DFT results

Within r²SCAN on HSE06 geometries, Ga on Si's site next to interstitial H in alpha-quartz SiO2 (P3221) (charge -1, spin 1/2, about C1 symmetry, nucleus: O with 1 Si at 1.59 Å, 1 H at 1.66 Å and 1 Ga at 1.93 Å, 1.93 Å from the atom with the most spin) (remark: this charge is never the stable one; the sign means little, as η is near 1) is found to have a ¹⁷O NQCC of 3.36 MHz.

Mn_Hf in monoclinic hafnium(IV) oxide (#14) (charge +1, spin 2, about C1 symmetry, nucleus: O with 3 Hf at 2.05 to 2.14 Å, 5.19 Å from the atom with the most spin) was studied in DD-PBE0 on HSE06 geometries (remark: the ground state is unsure; the sign means little, as η is near 1), where its ¹⁷O NQCC equals -0.78 MHz.